First-principles data

When the band of the torsion of OH bonded to Si (one mode per cell) at the reacting site before the step O-HfCl3* + HCOOH → O-HfCl2(O2CH)* + HCl (earlier: HfCl4 binds at O-H and loses Cl as HCl) on hydroxylated α-cristobalite SiO2(101) (single silanols, 4.9 OH/nm²) (slab model with a cell area of 1.6 nm²) is calculated with rev-vdW-DF2 (remark: such values missed their lab check in r2SCAN+rVV10), the harmonic wavenumber is 501 cm-1.